DFT results

Crystal; Space group; System; Functional; Remark; Result
MgCp2 adsorbed on bare Pt(111); -; molecularly adsorbed at 0.94 per nm²; r2SCAN+rVV10; "this method missed its lab check; partly dissociated, with a bond stretched by over 18%"; electronic adsorption energy ΔE_ads, exothermic negative -2.58 eV
gas-phase dissociation Rh(acac)(C4H6) → Rh(C4H6) + acac; -; acac: acetylacetonato, ligand: butadiene; PBE0-D3(BJ)//ωB97X-D3(BJ); not checked against measurements; bond dissociation energy (BDE) at 0 K 4.29 eV
[Cr(C2H8N2)(H2O)4]3+ in water; -; "octahedral, quartet, ligand bound by 2 amine N; ligand, in any protonation state: ethylenediamine"; ωB97M-V/SMD//B3LYP-D4 with no outer waters; -; "Cr–N(amine) Wiberg bond index 0.44; lowest Cr–OH2 Wiberg bond index 0.31; maximum chromium–water bond order (Wiberg) 0.35"
C diffusion toward the bulk at the Ru(0001) surface; -; C coverage 1.7 atoms/nm², from the most stable surface site to the most stable subsurface site up to 2.15 Å deep; RPBE + harmonic transition-state theory on rescaled rev-vdW-DF2 geometries and vibrations; -; "log₁₀ k (T = 200 °C, k in s⁻¹) -3.7; log₁₀ k (T = 300 °C, k in s⁻¹) -0.8; log₁₀ k (T = 400 °C, k in s⁻¹) 1.2"
α-cobalt metal; -; substitutional Ta dopant; PBEsol; -; "on-site magnetic moment of the solute -0.4 μ_B; defect-induced magnetic moment change ΔM -5.4 μ_B"
hydroxylated monoclinic HfO2(-111), with 2.3 terminal OH and 2.3 bridging OH per nm²; -; "surface Hf atom (bonded to 6 O, and to F of the adsorbate; 1.6 Å below the adsorbate-free surface's top heavy atom; one of 2 alike) beside intact adsorbed WF6, coverage 0.76 per nm²"; HSE06 ΔSCF on r2SCAN+rVV10 geometries; "its lab check passed, but had no case like this; less sure for a transition metal in a compound"; binding energy offset of the hafnium 4f7/2 photoemission peak from the substrate's own peak 0.33 eV
IrLuGe; #62; at the r2SCAN equilibrium geometry, lattice constants ordered b < a < c; HSE06; -; "a-axis ρ₀λ figure of merit in the constant-mean-free-path approximation 67.1 ×10⁻¹⁶ Ω m²; b-axis ρ₀λ figure of merit in the constant-mean-free-path approximation 43.6 ×10⁻¹⁶ Ω m²; resistivity–mean free path product for transport along c, constant-λ approximation 45.4 ×10⁻¹⁶ Ω m²; resistivity-mean free path product ρλ in the constant-λ approximation (from the orientationally averaged conductivity) 50.1 ×10⁻¹⁶ Ω m²"
niobium trialuminide (Al3Nb); #139; substitutional Si impurity at the Al site, Al 4d site, D0_22 structure; RPBE; not checked against measurements; "formation energy above that of the most favorable Si site, at the Al-rich extreme where the formation energy of a native defect falls to zero 0.00 eV; formation energy above that of the most favorable Si site, at the Nb-rich extreme where the formation energy of a native defect falls to zero 0.00 eV; relative formation energy of Si (most stable site = 0) at chemical potentials midway between the two limits 0.00 eV"
gas-phase dissociative electron attachment e⁻ + AlMe2(NEt2) → AlMe2 + NEt2⁻; -; -; r2SCAN-D4//ωB97X-D3(BJ); not checked against measurements; thermodynamic threshold energy at 0 K 3.12 eV
gas-phase ion-pair formation e⁻ + SnMe3(NHtBu) → SnMe3⁻ + NHtBu⁺ (rearranged) + e⁻; -; -; ωB97M-V//ωB97X-D3(BJ); not checked against measurements; thermodynamic threshold energy at 0 K 6.43 eV
anatase TiO2 with 1 Pb for Ti and 1 O vacancy in 8 formula units; -; lowest arrangement found, stress-free, space group Cm; r2SCAN+rVV10; "not checked against measurements; the anatase cell is partly reconstructed"; "effective number of neighbours coordinating lead 4.9; maximum displacement of lead atoms from their ideal sites 1.03 angstrom; maximum displacement of oxygen atoms from their ideal sites 0.87 angstrom"
non-crystalline Al2O3 with 7.2 surface OH groups per square nanometer; -; "reaction [C2H5O]* + Hf(NMe2)4 → NMe2* + [C2H5O]Hf(NMe2)3 (Hf(NMe2)4 = tetrakis(dimethylamido)hafnium) at a full inhibitor layer of ethanol (bound by EtOH + OH* → C2H5O* + H2O; 5.4 per nm²), less one molecule per cell,, 1.11 nm² of surface per supercell"; HSE06-D3(BJ)//r2SCAN+rVV10; "not checked against measurements; one patch of a glass that a learned potential made; the separated products may be too high; the slab has a lower form"; reaction energy to the fully separated products, referenced to the separated reactants -0.09 eV
amorphous oxide with a metal composition of In:Ga:Zn = 1:4:1; -; "O atom (bonded to 1 Ga and 3 Zn; 3.34 Å from the defect) at an O vacancy (charge 0; the missing O was bonded to 3 Ga; nearest metals Ga at 1.5 Å, Ga at 1.7 Å, Ga at 2.3 Å, Ga at 3.1 Å and Zn at 3.1 Å)"; HSE06 on r2SCAN geometries; "such values missed their lab check; a learned potential made the glass; the sign means little, as η is near 1"; electric quadrupole coupling constant C_Q of the O-17 nucleus -3.09 MHz
W(110) (clean surface); -; "reaction [C5H14NSi]* + Hf(MeCp)2Me(OMe) → Me* + [C5H14NSi]Hf(MeCp)2(OMe)* (Hf(MeCp)2Me(OMe) = methoxo(methyl)bis(methylcyclopentadienyl)hafnium) at a full inhibitor layer of (dimethylamino)trimethylsilane (bound by SiMe3(NMe2) → SiC5H14N* + ½ H2; 2.0 per nm²), 1.48 nm² of surface per supercell"; r2SCAN+rVV10; "not checked against measurements; other bonds change too"; energy of the adsorbed products relative to the separated reactants -0.05 eV
Si dangling bond (three O back bonds) near the SiO2/Si(001) interface (model 3); -; 3.6 Å into the amorphous SiO2 from interface 2, total charge +1, reaction: Si-H + H on an anion → bare Si + H2; HISS + transition-state theory with a kT/h prefactor; "one path at one site in one model; the same calculation in HSE06 missed its lab check"; "base-10 logarithm of the zero-point-corrected forward rate in s⁻¹ at 125 °C 4.0; base-10 logarithm of the zero-point-corrected forward rate in s⁻¹ at 400 °C 7.9; zero-point-corrected log10 of the reverse reaction rate in s⁻¹ at 125 °C 7.4; zero-point-corrected log10 of the reverse reaction rate in s⁻¹ at 400 °C 9.9"
a single Ru adatom on Cu(100) with Cr in a quarter of its top layer; -; -; transition-state theory on r2SCAN+rVV10 with PBEsol's prefactor; "not checked against measurements; functionals disagree on its spin; the added element's arrangement is assumed; the prefactor is assumed, and may be tenfold off"; "single-path rate of place exchange between adatom and surface atom at 25 °C 2.7 s⁻¹; single-path rate of place exchange between adatom and surface atom at 100 °C 760 s⁻¹; single-path rate of place exchange between adatom and surface atom at 250 °C 480000 s⁻¹; single-path rate of place exchange between adatom and surface atom at 400 °C 1.7e+07 s⁻¹"
iridium (Ir); #225; substitutional Ga on the Ir site at the maximum of the generalized stacking fault energy (GSFE) curve for 1/6[11-2] slip on the (111) plane; r2SCAN; -; "QTAIM charge of Ga in the site adjacent to the fault plane 0.89 e; d_min(Ga–X) at the site nearest the fault plane, X = any neighboring atom 2.664 angstrom; Bader charge of Ga far from the fault 0.93 e; distance between Ga and its closest neighboring atom, far from the fault 2.715 angstrom; ΔV_rel at a site remote from the fault plane -0.1 Å3"
TaN; P-6m2; WC-type structure, in tension along [10-10], other stresses relaxed; r2SCAN; -; "ε_trans along [-12-10] at ε_axial = +1% -0.3 %; ε_trans along [-12-10] at ε_axial = +2.5% -0.6 %; ε_trans along [-12-10] at ε_axial = +5% -1.1 %; ε_trans along [-12-10] at ε_axial = +7.5% -1.5 %; ε_trans along [-12-10] at ε_axial = +10% -1.9 %; ε_trans along [-12-10] at ε_axial = +12.5% -2.2 %"
Cr/1T-PtS2 monolayer with one upper-face S monovacancy (one Cr atom, no substrate); -; adsorbed from above; r2SCAN+rVV10; this method missed its lab check; out-of-plane position relative to the sheet center plane 1.49 angstrom
gas-phase dissociation Ga(vinyl)3⁺ → Ga(vinyl)2 + C2H3⁺; -; -; ωB97M-V//ωB97X-D3(BJ); not checked against measurements; energy change on dissociation at 0 K 3.38 eV
CH2NH2* fragmentation step giving CH2* + NH2* on a θ-CuAl2(001) slab terminated by Al; -; -; harmonic transition-state theory on rev-vdW-DF2; this method missed its lab check on barriers; "log10 of the forward rate constant in s⁻¹ at 200 °C 1.5; log10 of the forward rate constant in s⁻¹ at 300 °C 3.7; log10 of the forward rate constant in s⁻¹ at 400 °C 5.2; log10 of the backward rate constant in site⁻¹ s⁻¹ at 300 °C and unit coverages -8.5"
Ga dangling bond (backed by two As and one O) with added Cl near the interface of Al2O3 on Ga-terminated GaAs(001); -; 0.5 Å deep in GaAs, measured from interface 2, its cation-terminated (001) bottom face adjoining Al2O3; HISS; "one site in one model; the site was built around H, so may be tight; a lower structure may be missing; not checked against measurements"; "passivation energy ΔE_pass w.r.t. molecular Cl2 at EF − E_VBM = Eg/2 in GaAs (< 0 if exothermic) -2.34 eV; passivation reaction energy (negative if exothermic) from HCl, releasing 1/2 H2 (Fermi level at mid-gap of GaAs) -1.32 eV"
the reaction Ni(tmeda)* → Ni* + tmeda* on Ni(111); -; tmeda: tetramethylethylenediamine; harmonic transition-state theory on RPBE//rev-vdW-DF2; DFT didn't follow the whole path; "log10 of the forward rate constant in s⁻¹ at 200 °C -5.0; log10 of the forward rate constant in s⁻¹ at 300 °C -1.9; log10 of the forward rate constant in s⁻¹ at 400 °C 0.3; log10 of the backward rate constant in site⁻¹ s⁻¹ at 300 °C and unit coverages 12.1"
noncrystalline SiO2 surface with 4.1 OH per 100 Å²; -; etch step (*O)3SiF + CHF3(g) → (*O)2SiF2 + *OCHF2 (CHF3 breaking the Si-O back bond), fourfold-coordinated Si, initially 1.58 Å from F and 1.60/1.61/1.63 Å from its O neighbors, 1.63 Å bond dissociates, 1.45 nm² simulation cell; r2SCAN+rVV10; "one patch of a glass that a learned potential made; one site of one small amorphous model; the reference surface relaxed to a lower form; the saddle may be that of another motion; the surface is metastable, as it has a lower form; so low a frequency is only rough"; lower bound on the magnitude of the TS imaginary frequency 57 1/cm
CH3CH2CH2CH_ads → CH3CH2CH2C_ads + H_ads on silicon-terminated tetragonal WSi2(112); -; -; r2SCAN+rVV10//rev-vdW-DF2; not checked against measurements; energy change of the surface reaction, each species adsorbed on its own -0.41 eV
IrF5* on Al/Ir-terminated IrAl(110); -; -; detailed balance with unit sticking on optB88-vdW//rev-vdW-DF2; "the same calculation in rev-vdW-DF2 missed its lab check on binding energies; some starts fell apart, so it may be short-lived"; "log10 of the rate constant for desorption in s⁻¹ at 200 °C -47.4; log10 of the rate constant for desorption in s⁻¹ at 300 °C -35.8; log10 of the rate constant for desorption in s⁻¹ at 400 °C -27.7"
substitutional Re–Se vacancy complex, with Re at the Mo site, in freestanding monolayer 2H-MoSe2; -; -; HSE06; such sites, shapes and spins missed their lab check; "total spin magnetisation (q = +1) 0.0 μ_B; Re–Se bond length to the nearest neighbor (q = +1) 2.45 angstrom; Bader charge on Re (q = +1) 0.48 e; total spin magnetisation (q = 0) 1 μ_B; Re–Se bond length to the nearest neighbor (q = 0) 2.46 angstrom; Bader charge on Re (q = 0) 0.52 e"
4H-carborundum; #186; F–N complex (F(C)–N(C)), 4H polytype, charge +1, spin 1/2, on the hexagonal site of C and the quasi-cubic site of C, about C1 symmetry, nucleus: F with 1 Si at 1.61 Å, part of the defect, 2.24 Å from the atom with the most spin; r2SCAN on HSE06 geometries; this charge is never the stable one; N↑ − N↓ in the atom's Voronoi cell 0.051 electrons
ordinary Si-O bond in the near-interface region of a-SiO2 on a-InGaZnO4, model 2; -; 2.1 Å into the amorphous SiO2 from interface 1, total charge 0, reaction: Si-O + H2 → Si-H + H-O; HISS; "one path at one site in one model; may include a change elsewhere in the stack; the reactants have a lower arrangement; not checked against measurements"; EIS relative to neutral site + H2(g) 0.18 eV
an antiparallel bilayer of PtSe2 in AbC AcB stacking; -; at +2% biaxial strain, sites lettered from the bottom, anions in capitals; optB86b-vdW; "not checked against measurements; sensitive to the choice of valence shells"; vertical separation between the closest atomic planes of neighboring layers 2.743 angstrom
nickel monosilicide (NiSi); #59; c > b > a; PBEsol + Boltzmann transport with electron-phonon scattering; the same calculation in r2SCAN missed its lab check on Hall coefficients for a constant mean free path; "ordinary Hall effect (OHE) coefficient in a weak a-axis magnetic field at 295 K (negative for electrons) 1.26 ×10⁻¹⁰ m³/C; normal Hall coefficient at 295 K (low field along b, negative for n-type conduction) -1.77 ×10⁻¹⁰ m³/C; 295 K low-field ordinary Hall coefficient (B along c, electrons negative, holes positive) 1.36 ×10⁻¹⁰ m³/C; ordinary ⟨RH⟩ (295 K, B → 0, orientation average) 0.281 ×10⁻¹⁰ m³/C; Hall mobility μH limited by electron-phonon scattering (T = 295 K, from orientationally averaged quantities) 3.1 cm2/V·s"
TiN(111) with a complete O monolayer at the would-be N positions and 1/3 ML of H bound to O; -; "surface O atom (bonded to 3 Ti; accepting an H bond from N; 0.1 Å below the adsorbate-free surface's top heavy atom) beside reacted N2H4 (turned into H5N2 (with H from the slab, with no bond to the surface)), surface concentration Γ = 1.08 nm⁻²"; r2SCAN on r2SCAN+rVV10 geometries; "an idealized termination; other products may be lower"; "ground-state QTAIM charge of O -1.27 e; q_Bader(O) with the core hole (hole charge included) -0.83 e"